SOGGA gives rhombohedral Li2MgCoN2 (R3m, no. 160) (remark: not the ground state) a magnetic moment per atom of 0.4 μB per atom.
vdW-DF-cx gives the (110) surface of ZrTi2V2N5 (I4/mmm) (6.4 Å film) a magnetic moment per atom of 0.1 μB per atom.
r²SCAN predicts that monoclinic V4Fe3CoPt2Ni6 (C2, no. 5) has a magnetic moment per atom of 0.9 μB per atom.
PBEsol gives an orthorhombic perovskite SmRhO3(100) slab (thickness t = 8.6 Å) a magnetic moment per atom of 1.0 μB per atom.
LDA predicts that a slab model of the (110) surface of PdNi2Zn3 (approx. thickness 8 Å, Mn instead of the outermost Ni) has a magnetic moment per atom of 0.6 μB per atom.
vdW-DF2 predicts that a slab model of the (11-20) surface of PtFeO2 (≈8-Å-thick layer, indices in the ordered crystal's lattice basis) has a magnetic moment per atom of 0.4 μB per atom.
PBEsol predicts that a tetragonal Co2AgCu(100) slab (I4/mmm, no. 139) (thickness t = 8.9 Å) has a magnetic moment per atom of 0.9 μB per atom.
r²SCAN gives a cubic ScCoPtGa(110) slab (F-43m, no. 216) (thickness t = 4.3 Å) a magnetic moment per atom of 0.2 μB per atom.
r²SCAN gives CrMo3Fe2 (Amm2) (remark: doubtful) a magnetic moment per atom of 0.7 μB per atom.
PBEsol gives an orthorhombic Fe3Ir(100) slab (Pmmn, no. 59) (thickness t = 8.0 Å) (remark: doubtful) a magnetic moment per atom of 0.4 μB per atom.
optPBE-vdW gives MnRhCoSi (F-43m) a magnetic moment per atom of 1.2 μB per atom.
TM predicts that orthorhombic Hf2Ir2CoNiAlGa (I2_12_12_1, no. 24) has a magnetic moment per atom of 0.2 μB per atom.
r²SCAN gives MnZn4Ga8 (Immm) a magnetic moment per atom of 0.2 μB per atom.
PBEsol predicts that a tetragonal FePt5Zn4(110) slab (P4/mmm, no. 123) (thickness t = 7.9 Å) has a magnetic moment per atom of 0.3 μB per atom.
HSE06+D3(BJ) gives monoclinic ordered CuBr0.5Cl1.5 (Pm, no. 6) a magnetic moment per atom of 0.3 μB per atom.
r²SCAN predicts that orthorhombic WTi3O8 (Immm, no. 71) has a magnetic moment per atom of 0.2 μB per atom.